Simulation summary

1. amorphous InGaZnO4 (cooled at 270 K/ps), Ga atom (bonded to 4 O; 3.45 Å from the defect) at an O vacancy (charge +2; the missing O was bonded to 2 In and 1 Ga; nearest metals Ga at 2.1 Å, In at 2.4 Å, In at 2.8 Å, Ga at 3.5 Å and In at 3.8 Å): DFT (r2SCAN) (remark: such values missed their lab check; a learned potential made the glass; includes a lasting rearrangement of the glass) ⁷¹Ga C_Q 19.9 MHz, quadrupolar asymmetry parameter η_Q 0.04